Formula	Symmetry	Case	Method	Volume [Å³/atom]
BaAu2GeTe4	No. 23	-	HSE06 hybrid DFT	34.3
Ni5Al2	R-3m	-	r2SCAN meta-GGA	11.2
SrCaMgPAs	Cmc21	at 1 GPa	HSE06 hybrid DFT	25.4
CsLiCdO2	No. 156	-	DFT (PBEsol)	16.5
NbTa2Ru3	No. 65	-	DFT (PBEsol)	15.6
InNiSn	F-43m	-	DFT-LDA	18.7
MgC2	P42/mnm	-	r2SCAN+rVV10	12.6
Hf2Ti2O	No. 123	ε_[110] = +2%, uniaxial	rev-vdW-DF2	16.2
Cd3HgTl4Cl4	No. 121	-	HSE06 hybrid DFT	31.5
FeAuF6	R-3	+1.6% biaxial strain in the (10-10) plane	r2SCAN meta-GGA	13.9
MgLaScCd	No. 216	ε_[100] = -1%, uniaxial	HSE06 hybrid DFT	26.7
CaNi2Al	No. 166	-	MS1	18.2
ZrTaGa	Imma	-	DFT (PBEsol)	18.3
Zr2N	No. 166	-	PET-OMAD-S (machine-learned potential)	15.9
Y2AsSe	No. 59	-	DFT (PBEsol)	23.5
ordered RhIn0.2Al0.8	No. 123	-	DFT (PBEsol)	13.8